Q: What does r2SCAN + transition-state theory with r2SCAN vibrations give for the Pt adatom on Al-terminated fluorite PtAl2(111) (ideal cut, lowest-energy termination) (remark: this method missed its lab check on pure metals' adatoms; a lower form of the defect may exist)?
A: The log10 of the surface-defect hopping diffusivity in cm²/s at 300 °C is -17.0, the log₁₀ δD (surface mass transport, cm³/s, 100 °C, stoichiometric) is -48.9, the log₁₀ δD (surface mass transport, cm³/s, 300 °C, stoichiometric) is -35.0 and the log₁₀ δD (surface mass transport, cm³/s, 400 °C, stoichiometric) is -31.1.